Computed values

In2O3 (space group Pnma)
functional: r2SCAN shifted to the HSE06 gap
theoretical offset of the absorption onset above the band gap: 0.25 eV
direct absorption onset at α = 10 μm⁻¹: 3.14 eV
direct optical absorption coefficient α at λ = 589 nm: 2.5 per μm
ideal solar conversion efficiency of a 0.5 micron thick PV cell without phonon-assisted absorption: 20.5 %

monoclinic BiInS2Se (space group P2_1/m)
functional: r2SCAN+rVV10 shifted to the HSE06 gap
theoretical offset of the absorption onset above the band gap: 0.44 eV
direct absorption onset at α = 10 μm⁻¹: 2.61 eV
direct optical absorption coefficient α at λ = 589 nm: 0.00 per μm
ideal solar conversion efficiency of a 0.5 micron thick PV cell without phonon-assisted absorption: 12.5 %

orthorhombic AlInS2Se (space group Cmc2_1)
functional: r2SCAN+rVV10 shifted to the HSE06 gap
theoretical offset of the absorption onset above the band gap: 0.24 eV
direct absorption onset at α = 10 μm⁻¹: 3.33 eV
direct optical absorption coefficient α at λ = 589 nm: 0.00 per μm
ideal solar conversion efficiency of a 0.5 micron thick PV cell without phonon-assisted absorption: 7.0 %

AgBi2InS5 (space group Cmc21)
functional: r2SCAN shifted to the HSE06 gap+SOC
theoretical offset of the absorption onset above the band gap: 0.25 eV
direct absorption onset at α = 10 μm⁻¹: 2.42 eV
direct optical absorption coefficient α at λ = 589 nm: 2.2 per μm
ideal solar conversion efficiency of a 0.5 micron thick PV cell without phonon-assisted absorption: 23.3 %

monoclinic Br6Cu2PdRb2 (space group C2/m)
functional: r2SCAN+rVV10 shifted to the HSE06 gap
theoretical offset of the absorption onset above the band gap: 0.18 eV
direct absorption onset at α = 10 μm⁻¹: 2.03 eV
ideal solar conversion efficiency of a 0.5 micron thick PV cell without phonon-assisted absorption: 23.0 %

monoclinic PaS4Tm (space group P2/m)
functional: r2SCAN+rVV10 shifted to the HSE06 gap
remark: 4f levels left out
theoretical offset of the absorption onset above the band gap: 0.32 eV
direct absorption onset at α = 10 μm⁻¹: 3.04 eV
direct optical absorption coefficient α at λ = 589 nm: 0.00 per μm
ideal solar conversion efficiency of a 0.5 micron thick PV cell without phonon-assisted absorption: 7.7 %

triclinic C10H10N4PtS4 (space group P-1)
functional: r2SCAN+rVV10 shifted to the HSE06 gap
theoretical offset of the absorption onset above the band gap: 0.01 eV
direct absorption onset at α = 10 μm⁻¹: 1.03 eV
direct optical absorption coefficient α at λ = 589 nm: 19 per μm
ideal solar conversion efficiency of a 0.5 micron thick PV cell without phonon-assisted absorption: 25.4 %

PbS (space group P21/m)
functional: r2SCAN+rVV10 shifted to the HSE06 gap
theoretical offset of the absorption onset above the band gap: 0.30 eV
direct absorption onset at α = 10 μm⁻¹: 2.65 eV
direct optical absorption coefficient α at λ = 589 nm: 2.9 per μm
ideal solar conversion efficiency of a 0.5 micron thick PV cell without phonon-assisted absorption: 23.6 %

trigonal Cl2GeHoNd (space group P3m1)
functional: r2SCAN+rVV10 shifted to the HSE06 gap
remark: 4f levels left out
theoretical offset of the absorption onset above the band gap: 0.46 eV
direct absorption onset at α = 10 μm⁻¹: 0.92 eV
direct optical absorption coefficient α at λ = 589 nm: 34 per μm
ideal solar conversion efficiency of a 0.5 micron thick PV cell without phonon-assisted absorption: 7.0 %

triclinic Cd3Cs2K2O5 (space group P-1)
functional: r2SCAN shifted to the HSE06 gap
theoretical offset of the absorption onset above the band gap: 0.05 eV
direct absorption onset at α = 10 μm⁻¹: 3.32 eV
direct optical absorption coefficient α at λ = 589 nm: 0.00 per μm
ideal solar conversion efficiency of a 0.5 micron thick PV cell without phonon-assisted absorption: 9.7 %

orthorhombic AgGaLa2Se5 (space group Cmc2_1)
functional: r2SCAN+rVV10 shifted to the HSE06 gap
theoretical offset of the absorption onset above the band gap: 0.19 eV
direct absorption onset at α = 10 μm⁻¹: 2.60 eV
direct optical absorption coefficient α at λ = 589 nm: 3.9 per μm
ideal solar conversion efficiency of a 0.5 micron thick PV cell without phonon-assisted absorption: 24.0 %

monoclinic AsBr5Na2 (space group C2)
functional: r2SCAN+rVV10 shifted to the HSE06 gap
theoretical offset of the absorption onset above the band gap: 0.05 eV
direct absorption onset at α = 10 μm⁻¹: 2.62 eV
direct optical absorption coefficient α at λ = 589 nm: 0.00 per μm
ideal solar conversion efficiency of a 0.5 micron thick PV cell without phonon-assisted absorption: 11.9 %

Tl2CeF6 (space group Immm)
functional: r2SCAN shifted to the HSE06 gap
theoretical offset of the absorption onset above the band gap: 0.18 eV
direct absorption onset at α = 10 μm⁻¹: 2.97 eV
direct optical absorption coefficient α at λ = 589 nm: 0.00 per μm
ideal solar conversion efficiency of a 0.5 micron thick PV cell without phonon-assisted absorption: 6.3 %

orthorhombic FeO12P4 (space group Pnma)
functional: r2SCAN+U shifted to the HSE06 gap
theoretical offset of the absorption onset above the band gap: 0.18 eV
direct absorption onset at α = 10 μm⁻¹: 3.37 eV
direct optical absorption coefficient α at λ = 589 nm: 0.00 per μm
ideal solar conversion efficiency of a 0.5 micron thick PV cell without phonon-assisted absorption: 6.5 %

trigonal FIrS (space group P3m1)
functional: r2SCAN shifted to the HSE06 gap+SOC
theoretical offset of the absorption onset above the band gap: 0.68 eV
direct absorption onset at α = 10 μm⁻¹: 2.83 eV
direct optical absorption coefficient α at λ = 589 nm: 0.00 per μm
ideal solar conversion efficiency of a 0.5 micron thick PV cell without phonon-assisted absorption: 6.7 %

tetragonal Br4I2K2Pt (space group I4/mmm)
functional: r2SCAN+rVV10 shifted to the HSE06 gap
theoretical offset of the absorption onset above the band gap: 0.74 eV
direct absorption onset at α = 10 μm⁻¹: 2.50 eV
direct optical absorption coefficient α at λ = 589 nm: 0.41 per μm
ideal solar conversion efficiency of a 0.5 micron thick PV cell without phonon-assisted absorption: 12.0 %

triclinic Rb2SSe2Ti (space group P-1)
functional: r2SCAN+rVV10 shifted to the HSE06 gap
theoretical offset of the absorption onset above the band gap: 0.10 eV
direct absorption onset at α = 10 μm⁻¹: 3.12 eV
direct optical absorption coefficient α at λ = 589 nm: 0.00 per μm
ideal solar conversion efficiency of a 0.5 micron thick PV cell without phonon-assisted absorption: 14.8 %

Tl2PuBr2Cl4 (space group C2/m)
functional: r2SCAN+rVV10 shifted to the HSE06 gap
theoretical offset of the absorption onset above the band gap: 0.10 eV
direct absorption onset at α = 10 μm⁻¹: 4.24 eV
direct optical absorption coefficient α at λ = 589 nm: 0.00 per μm
ideal solar conversion efficiency of a 0.5 micron thick PV cell without phonon-assisted absorption: 12.3 %

Li3US4 (space group P2/c)
functional: r2SCAN shifted to the HSE06 gap
theoretical offset of the absorption onset above the band gap: 0.39 eV
direct absorption onset at α = 10 μm⁻¹: 3.12 eV
direct optical absorption coefficient α at λ = 589 nm: 0.00 per μm
ideal solar conversion efficiency of a 0.5 micron thick PV cell without phonon-assisted absorption: 8.6 %

monoclinic GaK3Te3 (space group P2_1/c)
functional: r2SCAN+rVV10 shifted to the HSE06 gap
theoretical offset of the absorption onset above the band gap: 0.28 eV
direct absorption onset at α = 10 μm⁻¹: 3.08 eV
direct optical absorption coefficient α at λ = 589 nm: 0.00 per μm
ideal solar conversion efficiency of a 0.5 micron thick PV cell without phonon-assisted absorption: 9.6 %

Lu2PoS2 (space group Immm)
functional: r2SCAN shifted to the HSE06 gap+SOC
theoretical offset of the absorption onset above the band gap: 0.52 eV
direct absorption onset at α = 10 μm⁻¹: 2.33 eV
direct optical absorption coefficient α at λ = 589 nm: 0.00 per μm
ideal solar conversion efficiency of a 0.5 micron thick PV cell without phonon-assisted absorption: 13.4 %

Li3AlAs2 (space group Ibam)
functional: r2SCAN shifted to the HSE06 gap
theoretical offset of the absorption onset above the band gap: 0.76 eV
direct absorption onset at α = 10 μm⁻¹: 2.97 eV
direct optical absorption coefficient α at λ = 589 nm: 0.057 per μm
ideal solar conversion efficiency of a 0.5 micron thick PV cell without phonon-assisted absorption: 9.7 %

orthorhombic IPaS2 (space group Pmmn)
functional: r2SCAN shifted to the HSE06 gap+SOC
theoretical offset of the absorption onset above the band gap: 0.42 eV
direct absorption onset at α = 10 μm⁻¹: 2.14 eV
direct optical absorption coefficient α at λ = 589 nm: 9.4 per μm
ideal solar conversion efficiency of a 0.5 micron thick PV cell without phonon-assisted absorption: 24.3 %

monoclinic CaGe3Se4 (space group Pm)
functional: r2SCAN shifted to the HSE06 gap
theoretical offset of the absorption onset above the band gap: 0.08 eV
direct absorption onset at α = 10 μm⁻¹: 1.58 eV
direct optical absorption coefficient α at λ = 589 nm: 21 per μm
ideal solar conversion efficiency of a 0.5 micron thick PV cell without phonon-assisted absorption: 28.5 %

orthorhombic Ba5In4Se7Te4 (space group Imm2)
functional: r2SCAN+rVV10 shifted to the HSE06 gap
theoretical offset of the absorption onset above the band gap: 0.20 eV
direct absorption onset at α = 10 μm⁻¹: 2.88 eV
direct optical absorption coefficient α at λ = 589 nm: 2.1 per μm
ideal solar conversion efficiency of a 0.5 micron thick PV cell without phonon-assisted absorption: 21.2 %

monoclinic GeSe6Sn4 (space group Cc)
functional: r2SCAN+rVV10 shifted to the HSE06 gap
theoretical offset of the absorption onset above the band gap: 0.12 eV
direct absorption onset at α = 10 μm⁻¹: 1.81 eV
direct optical absorption coefficient α at λ = 589 nm: 28 per μm
ideal solar conversion efficiency of a 0.5 micron thick PV cell without phonon-assisted absorption: 29.1 %

monoclinic BiCl5Hg4Se2 (space group P2_1/c)
functional: r2SCAN shifted to the HSE06 gap+SOC
theoretical offset of the absorption onset above the band gap: 0.12 eV
direct absorption onset at α = 10 μm⁻¹: 3.38 eV
direct optical absorption coefficient α at λ = 589 nm: 0.00 per μm
ideal solar conversion efficiency of a 0.5 micron thick PV cell without phonon-assisted absorption: 7.9 %

monoclinic Ba2Cu2PuSe5 (space group C2/m)
functional: r2SCAN+rVV10 shifted to the HSE06 gap
theoretical offset of the absorption onset above the band gap: 0.39 eV
direct absorption onset at α = 10 μm⁻¹: 0.90 eV
direct optical absorption coefficient α at λ = 589 nm: 12 per μm
ideal solar conversion efficiency of a 0.5 micron thick PV cell without phonon-assisted absorption: 1.6 %

monoclinic CrLi4O6Pt (space group C2)
functional: r2SCAN shifted to the HSE06 gap
theoretical offset of the absorption onset above the band gap: 0.17 eV
direct absorption onset at α = 10 μm⁻¹: 2.17 eV
direct optical absorption coefficient α at λ = 589 nm: 8.1 per μm
ideal solar conversion efficiency of a 0.5 micron thick PV cell without phonon-assisted absorption: 21.1 %

marcasite-type NiSe2 (space group Pnnm)
functional: r2SCAN shifted to the HSE06 gap
theoretical offset of the absorption onset above the band gap: 0.23 eV
direct absorption onset at α = 10 μm⁻¹: 1.87 eV
direct optical absorption coefficient α at λ = 589 nm: 27 per μm
ideal solar conversion efficiency of a 0.5 micron thick PV cell without phonon-assisted absorption: 23.5 %

monoclinic BaPdPuS3 (space group P2_1/m)
functional: r2SCAN shifted to the HSE06 gap
theoretical offset of the absorption onset above the band gap: 0.23 eV
direct absorption onset at α = 10 μm⁻¹: 1.16 eV

monoclinic LiNpO8Ti2 (space group C2/m)
functional: r2SCAN shifted to the HSE06 gap+SOC
theoretical offset of the absorption onset above the band gap: 0.13 eV
direct absorption onset at α = 10 μm⁻¹: 3.44 eV
direct optical absorption coefficient α at λ = 589 nm: 0.00 per μm
ideal solar conversion efficiency of a 0.5 micron thick PV cell without phonon-assisted absorption: 12.4 %